{"formula": "Li4CaO3", "sg": "#166", "xc": "r²SCAN+U ΔSCF", "Stokes shift of divalent europium [eV]": 0.29, "energy distance of the 5d state of divalent europium below the bottom of the conduction band [eV]": 0.84}
{"formula": "ordered Cs0.5Rb0.5LuO2", "sg": "#62", "xc": "r²SCAN+U ΔSCF", "Stokes shift of divalent europium [eV]": 0.88}